Calculated properties

[scalar-relativistic r²SCAN] strontium–thallium neutral-atom pair in isolation, different orbitals for different spins, lowest state found: spin-squared expectation value ⟨S²⟩ at 1.4 Å = 0.76, spin-squared expectation value ⟨S²⟩ at 1.5 Å = 3.76, spin-squared expectation value ⟨S²⟩ at 1.6 Å = 3.76, spin-squared expectation value ⟨S²⟩ at 1.8 Å = 3.76, spin-squared expectation value ⟨S²⟩ at 2 Å = 3.76, spin-squared expectation value ⟨S²⟩ at 2.2 Å = 3.76
[TASK] H interstitial near the amorphous Al2O3/amorphous InGaZn4O7 interface, z = 2.1 Å into a-InGaZn4O7 (z = 0 at interface 2), nearest bonded atoms 1 O at q = +1 and 1 O at q = -1 (remark: one site in one model; shallow levels aren't counted): most stable charge state over the full EF range of the a-InGaZn4O7 bandgap = 1 e
[harmonic transition-state theory on rev-vdW-DF2] reaction Mo((CH3)3CN)2Cl2* → Mo(CH3C(CH2)(CH3)N)((CH3)3CN)Cl2* + H* on Mo(110) (remark: this method missed its lab check on barriers; it probably has a faster way to split): log10 of the forward rate coefficient in s⁻¹ at 200 °C = 7.0, log10 of the forward rate coefficient in s⁻¹ at 300 °C = 8.0, log10 of the forward rate coefficient in s⁻¹ at 400 °C = 8.8, log10 of the reverse rate constant in s⁻¹ at 300 °C, per site at unit coverages = 1.1, reactive sticking coefficient at 300 °C (log10) = 0.0
[RPBE] W at the Rh/TiN coincidence phase boundary with (111) planes facing each other and N-terminated TiN, interfacial solute density of one atom per 1.00 nm², 16:13 surface cells in coincidence at 13.9°, TiN side strained by -0.4% and -0.4% (remark: the same calculation in r2SCAN missed its lab check; an idealized interface, with no sites tried inside the TiN): free-surface minus interface segregation energy per solute atom (Rice-Wang, negative = embrittling), with the solute on the Rh fracture surface = 0.00 eV
[RPBE ΔSCF on r²SCAN+rVV10 geometries] clean (111) surface of iridium, surface Ir atom (bonded to 9 Ir, and to Si of the adsorbate; 0.1 Å above the adsorbate-free surface's top heavy atom) beside reacted trisilylamine (split into H3NSi3 (on Ir) and 6 × H (on Ir)), surface coverage 0.98 nm⁻² (remark: its lab check passed, but had no case like this; other products may be lower): binding energy Eb of the iridium 4f7/2 level with respect to the Fermi energy after calibration to one experimental line = 60.46 eV, Ir 4f7/2 core-level shift with respect to the substrate line = -0.35 eV
[RPBE] Al impurity at the coincidence-matched Rh(111)/Ta(110) (bcc) heterointerface, one impurity atom per 0.75 nm², near-coincidence match of 6:5 surface cells, in-plane rotation 19.5°, misfit accommodated by straining the tantalum -0.4% and -2.4% (remark: not checked against measurements; an idealized interface, with no sites tried inside the Ta): solute segregation energy to the lowest-energy site from a substitutional site in bulk Rh (negative if bound) = -0.05 eV
[transition-state theory on rev-vdW-DF2//r²SCAN+rVV10] amorphous SiO2 surface bearing 4.1 OH groups per nm², reaction O-H* + Ru(EtCp)2 → O-Ru(EtCp)* + EtCpH (Ru(EtCp)2 = bis(ethylcyclopentadienyl)ruthenium) at a full inhibitor layer of CF3COOH (bound by CF3COOH + OH* → C2O2F3* + H2O; 3.4 per nm²), less one molecule per cell,, lateral cell area 1.45 nm², under 10 Pa of gas (remark: not checked against measurements; an unconfirmed saddle; one patch of a glass that a learned potential made; the slab has a lower form; with estimated vibrations): kB T² d ln k/dT for the reaction from the adsorbed state at 250 °C = 2.58 eV, log10[k(250 °C)/s⁻¹] for the adsorbed precursor state reacting = -13.8, lg(k_rev/s⁻¹), T = 250 °C = 6.7, log10 of the reaction probability per impingement at T = 250 °C = -26.1
[PBEsol + dilute-defect thermodynamics] NiSi (Pnma), Ni vacancy (remark: the same calculation in r2SCAN missed its lab check on diffusion in compounds): E_f^eff (300 °C, stoichiometric) = 1.31 eV, apparent activation energy of defect formation at 300 °C for a 0.2 at.% Ni excess = 2.18 eV, apparent activation energy of defect formation at 300 °C for a 0.2 at.% Si excess = 0.10 eV
[r²SCAN+rVV10] otherwise H-covered 4H-SiC(0001), reaction H2(g) + Cl* → H* + HCl(g) (exchange with a surface group; the two bonds swap partners) at a surface Si atom, a neighbouring Si bears H, 0.98 nm² cell (remark: not checked against measurements): energy of adsorption before reaction, with negative values for bound states = -0.03 eV, reaction energy after desorption of the gaseous product, relative to the separated reactants = 1.01 eV, ΔE_rxn from the separated reactants to the adsorbed products, prior to desorption = 0.90 eV, desorption energy of the gaseous product = 0.11 eV
[PBE0-D3(BJ)//ωB97X-D3(BJ)] gas-phase DI channel e⁻ + GeOCl → 2e⁻ + GeO⁺ + Cl (remark: not checked against measurements): thermodynamic threshold (T = 0 K) = 12.31 eV
[ωB97M-V//r²SCAN+rVV10] surface-fluorinated α-Al2O3(0001), 15.3 F nm⁻², reaction Al(Me2amd)2* + F* → Al vacancy + AlF(Me2amd)2(g) (Me2amd = N,N'-dimethylacetamidinate) at a top Al atom (originally bonded to 3 O and 3 F), in-plane supercell area: 1.37 nm2 (remark: not checked against measurements): etch product desorption energy = 2.32 eV
[scalar-relativistic r²SCAN] an isolated pair of neutral Tc and Sn atoms, lowest electronic state found, spin-unrestricted: spin-squared expectation value ⟨S²⟩ at 1.4 Å = 0.75, spin-squared expectation value ⟨S²⟩ at 1.5 Å = 3.78, spin-squared expectation value ⟨S²⟩ at 1.6 Å = 3.78, spin-squared expectation value ⟨S²⟩ at 1.8 Å = 3.84, spin-squared expectation value ⟨S²⟩ at 2 Å = 3.93, spin-squared expectation value ⟨S²⟩ at 2.2 Å = 4.16
[r2SCAN] zincblende GeSi (F-43m, cubic), F_i: d_min(F–Si), q = +1 = 1.71 Å
[r²SCAN with semicore states] InGaZnO4 in the amorphous state, Zn atom (bonded to 4 O at 1.89 to 2.06 Å) (the lower in coupling of 2 such), pristine, quenched model 4 (remark: such values missed their lab check; a learned potential made the glass): zinc-67 quadrupolar coupling C_Q = -26.2 MHz
[r²SCAN+rVV10] SiMe3(NHSiMe3) adsorbed on a free monolayer of MoS2, 0.72 intact molecules per nm²: min. nonbonded d(H···S), H in adsorbate, S in surface = 2.88 Å
[r2SCAN] C impurity in a Σ3 [1-10](112) symmetric tilt boundary of FCC Rh, interstitial, 5.65 solute atoms/nm² (remark: the solute changed the boundary's structure): nearest-neighbour C–Rh spacing (minimum) = 2.00 Å, Bader charge of the C solute = -0.55 e, GB expansion along the plane normal, referenced to the clean GB = 0.22 Å
[r²SCAN+rVV10] polar orthorhombic (Pca21) ZrO2 with Gd on 6.25% of the cation sites and compensating vacancies on 1.56% of the O sites, (001) film at 0% biaxial strain, one quasi-random Zr30Gd2O63 cell, uniform polarization reversal through the tetragonal structure (remark: not checked against measurements): ferroelectric switching barrier = 28.3 meV per formula unit, total energy change on polarization reversal with the dopant configuration frozen = 16.4 meV per formula unit, half of the polarisation reversal 2P_s along the c-axis = 47.6 μC cm⁻²
[r2SCAN] a-InGaZnO (In:Ga:Zn = 2:1:3), In atom (neighbours O at 2.05, 2.09, 2.16, 2.32 and 2.39 Å; nearest metal Zn at 2.77 Å; 2.05 Å from the defect) at an O vacancy (charge +1; the missing O was bonded to 3 In and 1 Zn; nearest metals Zn at 1.9 Å, In at 2.1 Å, In at 2.6 Å, In at 2.6 Å and In at 3.2 Å) (remark: a learned potential made the glass; it may ionize in a larger cell; this form is never the stable one in HSE06): spin-up minus spin-down s-electron count in the atomic PAW sphere = 0.040 electrons, l = 1 projected spin population in the atom's PAW augmentation sphere = 0.063 electrons, on-site d spin population (PAW sphere) = 0.015 electrons
[optB88-vdW//rev-vdW-DF2] Ir(C2H5)F5* + H* → IrF5* + C2H6* on IrAl(110) (Al/Ir termination) (remark: this method puts whole depositions too far uphill): surface reaction energy ΔE, each adsorbate in its own cell = -1.17 eV
[r²SCAN+rVV10] substrate-free Hf0.5Zr0.5O2 film 6 cation layers thick, cut parallel to the (001) plane of the tetragonal P42/nmc crystal, indexed with a = 3.6 Å, b = 3.6 Å, c = 5.2 Å, Hf and Zr on alternating planes, each surface with 1 added O in peroxide form per 26 Å² (remark: not checked against measurements; the k-mesh can miss a band edge): electron affinity (EA) based on the bulk conduction band edge, averaged over the top and bottom surfaces = 3.40 eV
[transition-state theory on r²SCAN+rVV10] Si(111) with H termination away from the reaction site, reaction SiH3Cl(g) → SiH3* + Cl* (dissociative adsorption) at two neighbouring top atoms (bare Si and bare Si), 1.15 nm² simulation cell (remark: this method missed its lab check on barriers): log10 of the rate in s⁻¹ per unoccupied site for gas-phase reactant at 1 Torr crossing the barrier at 400 °C = 2.0, log10 of the rate in s⁻¹ per unoccupied site for gas-phase reactant at 1 Torr crossing the barrier at 600 °C = 2.1, log10 of the rate in s⁻¹ per unoccupied site for gas-phase reactant at 1 Torr crossing the barrier at 800 °C = 2.1, log10 of the rate in s⁻¹ per unoccupied site for gas-phase reactant at 1 Torr crossing the barrier at 1000 °C = 2.2, log10 of the rate constant in s⁻¹ from the adsorbed state at 400 °C = 10.0, log10 of the rate constant in s⁻¹ from the adsorbed state at 600 °C = 10.3
[r2SCAN] B2 RhAl (Pm-3m): unit-cell parameter a = 2.9785 Å; vs experiment: a = 2.986 Å (CsCl type)
[B2GP-PLYP-D3(BJ)//ωB97X-D3(BJ)] gas-phase dissociation Sn(OtBu)2 → Sn(OtBu) + OtBu (remark: not checked against measurements): bond dissociation energy at 0 K = 3.68 eV
[HSE06 on r²SCAN+rVV10 geometries] Cd-doped monoclinic ZrO2 (P21/c) with Cd on 6.25% of cation sites and charge-compensating vacancies on 3.12% of O sites, 0 GPa, Zr30Cd2O62 quasirandom supercell, single configuration (remark: not checked against measurements): calculated energy band gap (counting any defect levels) = 4.7 eV